DFT results

r²SCAN run on tetragonal LaPtGa3 (space group I4mm, #107) finished: volume = 20.1 Å³ per atom
HISS run on tetragonal LaRh2Si2N (space group I4/mmm, #139), biaxially strained by +1.5% in the (100) plane finished: volume = 15.7 Å³ per atom
r²SCAN run on monoclinic Mg5AsP7 (space group Cm, #8) finished: volume = 18.6 Å³ per atom
HSE06 run on cubic TiPdNiGa (space group F-43m, #216) finished: volume = 13.8 Å³ per atom